DFT results

1. In2AlNAs2 (P3m1): PBEsol volume per atom 21.6 Å3/atom
2. Mn3WB8 (Fmmm, no. 69): r2SCAN+rVV10 formation energy -0.27 eV/atom
3. MnPt (P4/mmm, no. 123): r2SCAN+SOC DOS within ~0.4 eV of EF 0.353 states/eV per atom, maximum local spin moment 4.014 μ_B, maximum absolute local orbital moment 0.022 μ_B [lab value: ordered moment 4.3 μB (for Mn, neutron diffraction)]
4. Sn2PbGeSe2Te2 (Pm, no. 6): r2SCAN+rVV10 computed band gap 0.41 eV
5. 2H-WTe2, -1% uniaxial strain along [0001]: r2SCAN+rVV10 elastic strain energy 0.409 meV per atom, σ (uniaxial, tension positive) -0.467 GPa
6. Sn2Ge9Pb (P3m1, no. 156): GFN1-xTB (tight binding) volume per atom 26.9 Å3/atom
7. Ca5TeSe4 (Immm): mBJ computed minimum direct band gap 2.629 eV
8. wurtzite SiGe (P63mc), at 1 GPa: r2SCANh computed band gap 1.07 eV [lab value: Si0.5Ge0.5 (alloy, amorphous): optical gap 1.45 eV (film, hydrogenated a-Si,Ge:H, about 50 at.% Ge, glow discharge, Tauc plot)]